Simulation summary

amorphous InGaZnO₄, O atom (bonded to 3 In and 1 Zn; 3.55 Å from the defect) at interstitial H (charge -1; as H on metal; nearest metals In at 1.8 Å, In at 1.9 Å, Ga at 3.1 Å, Ga at 3.2 Å and Zn at 3.4 Å) by HSE06 on r²SCAN geometries (remark: such values missed their lab check; a learned potential made the glass; usually not the lowest form at this charge; includes a lasting rearrangement of the glass) -> ¹⁷O quadrupolar coupling constant C_Q -2.28 MHz